DFT results

formula; symmetry; system; functional; result
(110)-oriented CoNiB surface; Fmmm; t_film = 7.1 Å; DFT (PBEsol); "mean distance to the closest neighbouring atom 2.018 angstrom; vertical distance between the film's topmost and bottommost nuclei 6.345 angstrom; closest atom–atom distance 1.972 angstrom"
(11-20)-oriented AgCu2 surface; P-3m1; t_film = 4.0 Å; DFT (r2SCAN); "mean distance to the closest neighbouring atom 2.500 angstrom; vertical distance between the film's topmost and bottommost nuclei 2.912 angstrom; closest atom–atom distance 2.360 angstrom"
(110)-oriented cubic InP surface; F-43m; t_film = 6.3 Å; DFT (PBE); "mean distance to the closest neighbouring atom 2.559 angstrom; vertical distance between the film's topmost and bottommost nuclei 4.659 angstrom; closest atom–atom distance 2.540 angstrom"
Li2GeO3; Cmc21; (110) surface, 9.5 Å film; DFT (PBEsol); "mean distance to the closest neighbouring atom 1.783 angstrom; vertical distance between the film's topmost and bottommost nuclei 9.395 angstrom; closest atom–atom distance 1.688 angstrom"
ScSe; -; (001) film, about 8 Å thick, with In for the outermost Sc; DFT (PBEsol); "mean distance to the closest neighbouring atom 2.731 angstrom; vertical height h between the lowest and highest atoms 7.204 angstrom; minimum distance d_min from a substitution site to any atom in the rest of the slab 2.856 angstrom"
In5PAs4; R3m; (11-20) surface, 4.3 Å film; DFT (r2SCAN); "mean distance to the closest neighbouring atom 2.561 angstrom; vertical distance between the film's topmost and bottommost nuclei 2.745 angstrom; closest atom–atom distance 2.487 angstrom"
clinocervantite (SbO2); -; (001) face, t_film = 11.7 Å; DFT (PBEsol); "mean distance to the closest neighbouring atom 1.980 angstrom; vertical distance between the film's topmost and bottommost nuclei 11.62 angstrom; closest atom–atom distance 1.932 angstrom"
(11-20)-oriented K4PtNi surface; R-3m; t_film = 10.7 Å; DFT (PBEsol); "mean distance to the closest neighbouring atom 3.155 angstrom; vertical distance between the film's topmost and bottommost nuclei 8.104 angstrom; closest atom–atom distance 3.104 angstrom"
VSnS4; P2/m; isolated sheet, 2-layer-thick film; PBE+D3(BJ); "mean distance to the closest neighbouring atom 2.392 angstrom; vertical height h between the lowest and highest atoms 8.431 angstrom; mean layer spacing 5.514 angstrom"
zinc-blende AlP; F-43m; (110) surface, 7.7 Å film; DFT (PBEsol); "mean distance to the closest neighbouring atom 2.335 angstrom; vertical distance between the film's topmost and bottommost nuclei 6.204 angstrom; closest atom–atom distance 2.326 angstrom"
Ga2SeS; Pmn21; (100) surface, 9.3 Å film; DFT (r2SCAN); "mean distance to the closest neighbouring atom 2.313 angstrom; vertical distance between the film's topmost and bottommost nuclei 8.126 angstrom"
(100)-oriented Y2AlSi2 surface; Immm; t_film = 6.1 Å; DFT (PBE); "mean distance to the closest neighbouring atom 2.699 angstrom; vertical distance between the film's topmost and bottommost nuclei 4.170 angstrom; closest atom–atom distance 2.432 angstrom"